{"compound": "clean Cu(100) surface", "system": "surface Cu atom (bonded to 8 Cu, and to O of the adsorbate; 0.1 Å above the adsorbate-free surface's top heavy atom) beside the adsorbed product of the step CoCp(CO)2 → Co(C5H5)(CO)* + CO*, coverage 0.99 per nm²", "method": "RPBE ΔSCF on r²SCAN+rVV10 geometries", "remark": "its lab check passed, but had no case like this; the product may have lower forms", "Cu 2p3/2 BE (vs. E_F, one-point calibration to experiment) [eV]": 932.42, "copper 2p3/2 core-electron binding energy shift (ΔCEBE) from the same level in the substrate [eV]": -0.39}